Simulation summary

optB88-vdW//r2SCAN+rVV10 predicts that the reaction N-H* + MoCl5 → N-MoCl4* + HCl at a full inhibitor layer of 2,2,6,6-tetramethyl-3,5-heptanedione (enol) (bound by Hthd + NH2* → C11H19O2* + NH3; 1.7 per nm²), less one molecule per cell, on amorphous Si3N4 with 4.3 NH2 and 4.3 NH per nm² (1.16 nm² cell) (remark: not checked against measurements; its edge-sharing tetrahedra may be unusually reactive; one patch of a glass that a learned potential made; the reference layer relaxed to a lower form; the slab has a lower form) has a reaction energy from the separated reactants to the adsorbed products of -1.38 eV and a ΔE_r for non-interacting reactants going to non-interacting products of -0.38 eV.
RPBE//rev-vdW-DF2 predicts that cyclo[C(C(C)(CH3))CCC(CH2)CHCH]_ad + O_ad → cyclo[C(C(C)(CH3))CCC(CH)CHCH]_ad + OH_ad on the (0001) surface of Ru (remark: not checked against measurements) has a reaction energy relative to isolated adsorbed species, without coadsorbate interactions of 1.11 eV.
r2SCAN+rVV10//rev-vdW-DF2 gives the reaction Cu(CH3C(O)CHC(CH2)O)(acac)* → Cu(acac)* + CH3C(O)CHC(CH2)O* on Cu(111) (acac: acetylacetonate) (remark: this method puts whole depositions too far uphill) a reaction energy relative to isolated adsorbed species, without coadsorbate interactions of 0.26 eV.
optB88-vdW//rev-vdW-DF2 predicts that CH3CCHC(CH3)O* + O* -> CH3CCHC(CH2)O* + OH* on Mo (110) (remark: not checked against measurements) has a reaction energy relative to isolated adsorbed species, without coadsorbate interactions of 0.64 eV.
optB88-vdW//rev-vdW-DF2 predicts that the reaction CNH2* → CNH* + H* on Si-terminated PtSi(011) (axes b < a < c) (remark: not checked against measurements; the surface itself rearranges) has a reaction energy relative to isolated adsorbed species, without coadsorbate interactions of 0.03 eV.
RPBE//rev-vdW-DF2 predicts that the reaction SiH3N(C(CH3)(NCH3))(CH3)* → Me-amd* + SiH3* on Co/Si-terminated CoSi(100) (Me-amd: N,N'-dimethylacetamidinate) (remark: not checked against measurements) has a reaction energy relative to isolated adsorbed species, without coadsorbate interactions of -0.54 eV.
RPBE//rev-vdW-DF2 predicts that cyclo[CCHCHCHCH]* → cyclo[CCCHCHCH]* + H* on θ-CuAl2(001) with Al termination (remark: not checked against measurements; the surface itself rearranges) has a reaction energy relative to isolated adsorbed species, without coadsorbate interactions of 0.36 eV.
optB88-vdW//rev-vdW-DF2 predicts that Al(C2H5)I2(ads) → Al(C2H5)I(ads) + I(ads) on Al-terminated γ-TiAl(110) (remark: this method puts whole depositions too far uphill) has a reaction energy relative to isolated adsorbed species, without coadsorbate interactions of -0.01 eV.
HSE06-D3(BJ)//r2SCAN+rVV10 with a ωB97M-V cluster correction gives the etch step (*Ge)(*Si)SiCl2 + HCl(g) → (*Si)SiCl3 + *GeH (HCl breaking the Si-Ge back bond; once the site has reacted with 1 Cl2) on Si0.5Ge0.5(100)-2×1 capped with one Cl per dimer atom (in-plane supercell area: 1.22 nm2) (remark: not checked against measurements; includes the strain of a crowded layer; one random arrangement of the alloy; other bonds change too) a reaction energy with the separated reactants as the zero of energy of 0.42 eV.
optB88-vdW//rev-vdW-DF2 predicts that the adsorbate reaction HF* + O* ⟶ OH* + F* on the (111) surface of iridium (remark: not checked against measurements) has a reaction energy relative to isolated adsorbed species, without coadsorbate interactions of 0.15 eV.
rev-vdW-DF2 gives the reaction Ti(CH3CH(CH3)O)* → Ti(CH3C(CH3)O)* + H* on Si-terminated C49-TiSi2(021) (axes a < c < b) (remark: this method puts whole depositions too far uphill) a reaction energy relative to isolated adsorbed species, without coadsorbate interactions of 0.27 eV.
PBE0-D3(BJ) on r2SCAN+rVV10 geometries predicts that the reaction Si-C + H2 → Si-H + H-C of one molecule with one Si-C bond in Si40O40N18C10H14 model of amorphous SiOCN with 11 at.% hydrogen (at one 1.99 Å bond picked for a low transition state, with the attacked Si bonded to 2 O, 1 N and 1 C, and the leaving C to 4 Si at angles of 101°, 109° and 119° to the bond) (remark: the same calculation in r2SCAN+rVV10 missed its lab check on reaction energies; the glass is a bond-switching model) has a net reaction energy E_rxn (reference: molecule in vacuum and empty glass matrix, negative values favorable) of -0.33 eV.
rev-vdW-DF2 gives I transfer from adsorbed Al(CH3CH(CH2)CH3)2I to the Al-terminated Al3Ti(110) surface to leave adsorbed Al(CH3CH(CH2)CH3)2 (remark: this method puts whole depositions too far uphill) a reaction energy relative to isolated adsorbed species, without coadsorbate interactions of -0.15 eV.
optB88-vdW//rev-vdW-DF2 gives the reaction acac* → CH3C(O)CHC(CH2)O* + H* on Co(0001) (acac: acetylacetonate) (remark: not checked against measurements) a reaction energy relative to isolated adsorbed species, without coadsorbate interactions of 0.00 eV.
r2SCAN+rVV10 predicts that the reaction O-H* + HfCp2Cl2 → O-Hf(C5H5)Cl2* + CpH (HfCp2Cl2 = dichlorobis(cyclopentadienyl)hafnium) at a full inhibitor layer of (dimethylamino)trimethylsilane (bound by SiMe3(NMe2) + H* → SiC3H9* + C2H7N; 2.8 per nm²) on a-SiO2 (4.1 OH/nm²) (1.45 nm² periodic slab model) (remark: not checked against measurements; one patch of a glass that a learned potential made; the slab has a lower form) has a ΔE_r for non-interacting reactants going to non-interacting products of 0.85 eV.
RPBE//rev-vdW-DF2 gives SiH3Cl_ads → SiH3_ads + Cl_ads on silicon-terminated tetragonal MoSi2(112) (remark: not checked against measurements) a reaction energy relative to isolated adsorbed species, without coadsorbate interactions of -1.22 eV.
optB88-vdW//rev-vdW-DF2 predicts that the TiSi(210) surface reaction SiBr3I* → SiBr3* + I* (Si-terminated slab, cell edges b < c < a) (remark: not checked against measurements) has a reaction energy relative to isolated adsorbed species, without coadsorbate interactions of -1.90 eV.
ωB97M-V//r2SCAN+rVV10 predicts that the reaction SiCl2(g) → SiCl2* (addition to dangling bonds; the Si atom bridges the two sites) at two neighbouring top atoms (bare C and bare C) on 4H-SiC (000-1) surface with the remaining sites H-covered (0.98 nm² simulation cell) (remark: not checked against measurements) has a reaction energy with the separated reactants as the zero of energy, to the product of -4.32 eV.
rev-vdW-DF2//r2SCAN+rVV10 gives the reaction MoCl5 → MoCl4* + Cl* at a full inhibitor layer of 1,2-ethanedithiol (bound by ethanedithiol → C2H4* + 2 S* + H2; 2.0 per nm²) on bare W(110) surface (1.48 nm² periodic slab model) (remark: not checked against measurements; the inhibitors move aside, over an unknown barrier) a reaction energy from the separated reactants to the adsorbed products of -2.49 eV.
rev-vdW-DF2 gives CHCHCCH* → CHCHC* + CH* on Rh(211) (remark: not checked against measurements) a reaction energy relative to isolated adsorbed species, without coadsorbate interactions of -0.59 eV.
RPBE//rev-vdW-DF2 gives the reaction CH2N(a) → CH2(a) + N(a) on IrSi(011), Si termination, b < a < c axis convention (remark: not checked against measurements) a reaction energy relative to isolated adsorbed species, without coadsorbate interactions of 1.09 eV.
RPBE//rev-vdW-DF2 predicts that HF* dissociation to F* and H* on the Si/Ti-terminated Ti5Si3(0001) surface (remark: not checked against measurements; the program warned about an electronic state; its magnetic state may differ from rev-vdW-DF2's) has a reaction energy relative to isolated adsorbed species, without coadsorbate interactions of -3.04 eV.
r2SCAN+rVV10//rev-vdW-DF2 predicts that H atom transfer from adsorbed H2O to the Al-terminated Al3Ta(110) surface, leaving OH* (remark: not checked against measurements) has a reaction energy relative to isolated adsorbed species, without coadsorbate interactions of -0.84 eV.
rev-vdW-DF2 predicts that Cl atom transfer from adsorbed SiClF2 to the Si-terminated TaSi2(10-12) surface, leaving SiF2* (remark: not checked against measurements) has a reaction energy relative to isolated adsorbed species, without coadsorbate interactions of -0.13 eV.
RPBE//rev-vdW-DF2 predicts that the decomposition of chemisorbed or physisorbed HCO to surface-bound CO and H on N/Ti-terminated TiN(100) (remark: not checked against measurements) has a reaction energy relative to isolated adsorbed species, without coadsorbate interactions of 0.03 eV.
rev-vdW-DF2 predicts that the reaction SiCl* → Cl* + Si* on Si-terminated MnP-type RhSi(011) (axes b < a < c) (remark: not checked against measurements) has a reaction energy relative to isolated adsorbed species, without coadsorbate interactions of -0.34 eV.
optB88-vdW//r2SCAN+rVV10 gives the reaction [C5H7O2]* + Hf(NMe2)4 → NMe2* + [C5H7O2]Hf(NMe2)3* (Hf(NMe2)4 = tetrakis(dimethylamido)hafnium) at a full inhibitor layer of acetylacetone (enol) (bound by Hacac + OH* → C5H7O2* + H2O; 3.1 per nm²) on amorphous Ta2O5 with 4.7 OH per nm² (1.27 nm² cell) (remark: not checked against measurements; a product has no bond to the surface, and might desorb; one patch of a glass that a learned potential made; other bonds change too; the slab has a lower form) a reaction energy from the separated reactants to the adsorbed products of -1.16 eV.
rev-vdW-DF2 gives the decomposition of chemisorbed or physisorbed CH3C(CH3)NCH to surface-bound CH3C(CH3)NC and H on Ni/Si-terminated NiSi(111) (remark: not checked against measurements) a reaction energy relative to isolated adsorbed species, without coadsorbate interactions of 0.12 eV.
r2SCAN+rVV10//rev-vdW-DF2 predicts that the reaction AlH3Br* + ScBr2* → AlH2Br* + ScHBr2* on the Al/Sc-terminated Al3Sc(111) surface (remark: this method puts whole depositions too far uphill) has a reaction energy relative to isolated adsorbed species, without coadsorbate interactions of -0.44 eV.
HSE06-D3(BJ)//r2SCAN+rVV10 predicts that the reaction HfCp2Me2 → Hf(C5H5)2Me* + Me* (HfCp2Me2 = bis(cyclopentadienyl)dimethylhafnium) on hydroxylated monoclinic ZrO2(-111) facet bearing 4.5 bridging OH groups per square nanometer (1.33 nm² periodic slab model) (remark: not checked against measurements) has an E(adsorbed products) − E(separated reactants), with the surface annealed of -1.59 eV.
rev-vdW-DF2//r2SCAN+rVV10 gives the reaction WOCl4 → WOCl3* + Cl* (with one of the surface's O pulled off it and onto the W in the product's settled form) on a-Al2O3 (7.2 OH/nm²) (1.11 nm² periodic slab model) (remark: not checked against measurements; one patch of a glass that a learned potential made; other bonds change too; the slab has a lower form) an E(adsorbed products) − E(separated reactants), with the surface annealed of -1.89 eV.
RPBE//rev-vdW-DF2 gives the reaction AlH(Cp)* → AlH* + (Cp)* on Al-terminated RuAl(100) (remark: this method puts whole depositions too far uphill) a reaction energy relative to isolated adsorbed species, without coadsorbate interactions of -0.09 eV.